Computed values

BeFeNiSi, (110) slab, about 8 Å thick, with Mg for the outermost Be
functional: PBE
remark: doubtful
largest on-site spin moment: 1.063 μB